DFT results

tantalum metal (No. 65); r2SCAN meta-GGA; net magnetic moment μ 0.00 μB/atom
LaIr2Zn2 (No. 123); r2SCAN meta-GGA; mean atomic volume 18.9 Å³ per atom